Formula  Symmetry  Case  Theory  Remark  Result
ordered AgZnIn0.5Ga0.5S3  P1, triclinic  -  LDA  doubtful  direction-averaged hole mass mh (harmonic mean) 1.007 m_e
NiAlGe (1 1 0) surface  F-43m, cubic  7.9 Å thick  HSEsol  -  E_vac − EF 4.94 eV
MnNiN2  I-42d  -  r²SCAN  -  lattice constant a 4.276 angstrom; lattice parameter c 8.431 angstrom; density 6.103 g/cm³; ⟨dNN⟩ 1.815 angstrom; minimum atomic pair distance r_min 1.784 angstrom
Sn4Si4C3Ge5  P1, triclinic  -  HSE06  -  DOS within ~0.4 eV of EF 0.057 states/eV per atom
Y5Rh2Pt  Fmmm  -  r²SCAN  -  DOS within ~0.4 eV of EF 0.772 states/eV per atom
AlBN2  Pc, monoclinic  -  r²SCAN  -  volume per atom 9.0 Å³ per atom
MnSnSb2O8  Cmmm  neutral O interstitial, 24-atom cell  PBEsol+U  not the ground state  DOS within ~0.4 eV of EF 0.113 states/eV per atom; electron spin polarization in an energy window around EF 91.07 %; total magnetic moment per cell 9.974 μ_B; largest single-site spin moment (m_max) 4.581 μ_B
CuAg2Ni3O6  C2/m  -  EV93  -  DOS within ~0.4 eV of EF 0.387 states/eV per atom; electron spin polarization in an energy window around EF 85.19 %; largest single-site spin moment (m_max) 0.836 μ_B
LaTiSnO6  I-4  -  GGA-PBEsol  -  volume per atom 13.4 Å³ per atom
Ta5Mo4Ni (1 1 0) surface  P4/mmm, tetragonal  6.8 Å thick  r²SCAN  -  ⟨dNN⟩ 2.680 angstrom; geometric slab thickness excluding atomic radii 4.551 angstrom; minimum atomic pair distance r_min 2.529 angstrom
Ta2W2Mo  R-3m, rhombohedral  -  MACE-MPA-0 (machine-learned potential)  without LO-TO splitting  highest Γ-point phonon frequency 215 1/cm
Rb2KV3Cl18  Imm2, orthorhombic  -  HSE06  -  calculated band-gap energy 1.88 eV
Ba2SrBi2  P-3m1, trigonal  -  GGA-PBEsol  -  Debye temperature from elastic constants 130.5 K
AgAu3Sn  C2/c, monoclinic  neutral tin-site vacancy (V_Sn), calculated in a cell of 30 atoms  LDA  -  DOS within ~0.4 eV of EF 0.299 states/eV per atom
ScWCr4  F-43m  neutral Cr-on-Sc antisite, 24-atom cell, from the pure elements  r²SCAN  -  formation enthalpy 0.96 eV
LaCu2SnSb (1 1 0) surface  P4/nmm, tetragonal  6.6 Å thick  r²SCAN  -  ⟨dNN⟩ 2.717 angstrom; geometric slab thickness excluding atomic radii 5.047 angstrom; minimum atomic pair distance r_min 2.548 angstrom
Li2SrAg2P2  R-3m, rhombohedral  sulfur-on-phosphorus substitution (S_P), 1 out of 8  GGA-PBEsol  -  substitution energy -0.53 eV
Ir2RhS8  P-1, triclinic  -  r²SCAN  -  density 6.717 g/cm³; ⟨dNN⟩ 2.215 angstrom; lattice constant a 5.682 angstrom; lattice parameter b 5.686 angstrom; lattice parameter c 5.693 angstrom; average distance between Ir and its 6 nearest neighbours 2.371 angstrom
ZrAg2In  Fm-3m  (110) surface, 4.7 Å film  BEEF-vdW  -  E_vac − EF 4.21 eV
Co6Ni3Cu  Amm2  (010) surface, 12.3 Å film  HSEsol  doubtful: it includes the strain energy of another functional's geometry  surface energy per unit area 2.29 J/m²
ordered Sn0.5Ge0.5Se  -  neutral germanium-site vacancy (V_Ge) (site 1 of 2) in a sheet, calculated in a cell of 32 atoms  vdW-DF-cx  doubtful  E_vac − EF 4.74 eV
Ba2HfS2Se2 (1 0 0) surface  I4/mmm, tetragonal  12.3 Å thick  r²SCAN  -  electron affinity χ 3.52 eV
SrCaAuAg (1 1 0) surface  F-43m, cubic  10.5 Å thick  MS0  -  calculated band-gap energy 0.00 eV
VRu2Zn  Immm  -  PET-OMAD-S (machine-learned potential)  -  volume per atom 13.0 Å³ per atom